Computed values

Calculations on Nb2RuAl3 [P63/mmc] with GGA-PBEsol yield a lowest ω_opt(Γ) (< 0 if imaginary) of 96.31 cm-1.
With GGA-PBEsol, we obtain for V5Ru6Si [#65] a lowest ω_opt(Γ) (< 0 if imaginary) of 68.19 cm-1.
Calculations on Ga5P2AsSb2 [Imm2] with MACE-MPA-0 (machine-learned potential) yield a lowest ω_opt(Γ) (< 0 if imaginary) of 51.06 cm-1.
Calculations on Sc3RuPt2 [#164] with PET-OMAD-S (machine-learned potential) yield a lowest ω_opt(Γ) (< 0 if imaginary) of 86.00 cm-1.
Calculations on Ba2ThAg2Se5 [#12] with GGA-PBEsol yield a lowest ω_opt(Γ) (< 0 if imaginary) of 39.07 cm-1.
Calculations on YAu2In [P63/mmc] with GGA-PBEsol yield a lowest ω_opt(Γ) (< 0 if imaginary) of 44.12 cm-1.
Calculations on Pb4SnS4Se [#44] with GGA-PBEsol yield a lowest ω_opt(Γ) (< 0 if imaginary) of -72.68 cm-1.
Calculations on Ca2BiS [#166] with PET-OMat-S (machine-learned potential) yield a lowest ω_opt(Γ) (< 0 if imaginary) of 87.89 cm-1.
Calculations on ZrCu2Ga [#194] with PET-OMat-S (machine-learned potential) yield a lowest ω_opt(Γ) (< 0 if imaginary) of 101.8 cm-1.
With PET-OMat-S (machine-learned potential), we obtain for Pd2Zn3Al2 [#12] a lowest ω_opt(Γ) (< 0 if imaginary) of 97.04 cm-1.
Calculations on TiPt7 [#139] with GGA-PBEsol yield a lowest ω_opt(Γ) (< 0 if imaginary) of 84.49 cm-1.
Calculations on Sc3C [#166] with GGA-PBEsol yield a lowest ω_opt(Γ) (< 0 if imaginary) of 43.27 cm-1.
Calculations on WNi3Zn2 [#123] with GGA-PBEsol yield a lowest ω_opt(Γ) (< 0 if imaginary) of 95.58 cm-1.
With GGA-PBEsol, we obtain for RbK2SnSb3 [#8] a lowest ω_opt(Γ) (< 0 if imaginary) of 44.04 cm-1.
Calculations on Ag2Cu7 [#71] with GGA-PBEsol yield a lowest ω_opt(Γ) (< 0 if imaginary) of 58.72 cm-1.
Calculations on LaRhSi2 [P21/m] with PET-OMat-S (machine-learned potential) yield a lowest ω_opt(Γ) (< 0 if imaginary) of 74.02 cm-1.
With GGA-PBEsol, we obtain for ordered Cd0.8Zn0.2Se0.2Te0.8 [#119] a lowest ω_opt(Γ) (< 0 if imaginary) of 29.24 cm-1.
Calculations on Zr5Se4 [#87] with GGA-PBEsol yield a lowest ω_opt(Γ) (< 0 if imaginary) of 87.45 cm-1.
With GGA-PBEsol, we obtain for Ir2NiCu2Al5 [#38] a lowest ω_opt(Γ) (< 0 if imaginary) of 26.60 cm-1.
With GGA-PBEsol, we obtain for LaY4Se5 [R-3m] a lowest ω_opt(Γ) (< 0 if imaginary) of 62.16 cm-1.
Calculations on In2Cu2Sn [#15] with PET-MAD-S 1.6 (machine-learned potential) yield a lowest ω_opt(Γ) (< 0 if imaginary) of 33.36 cm-1.
Calculations on CsK4H5 [C2/m] with GGA-PBEsol yield a lowest ω_opt(Γ) (< 0 if imaginary) of 46.06 cm-1.
Calculations on AuCoS2 [#194] with SevenNet-l3i5 (machine-learned potential) yield a lowest ω_opt(Γ) (< 0 if imaginary) of 43.44 cm-1.
Calculations on Sc4NiCu3 [P4/mmm] with GGA-PBEsol yield a lowest ω_opt(Γ) (< 0 if imaginary) of 75.39 cm-1.